| crystal | symmetry | theory | remark | DOS near EF (about ±0.4 eV) [states/eV per atom] | spin polarisation near the Fermi level [%] | largest single-site spin moment (m_max) [μ_B] | experiment |
|---|---|---|---|---|---|---|---|
| cubic manganese diselenide | #205 | DFT-LDA | not the ground state | 0.838 | -86.48 | 1.194 | MnSe2 (cubic, Pa-3): ordered moment = 5 μB (for Mn, 4.2 K) |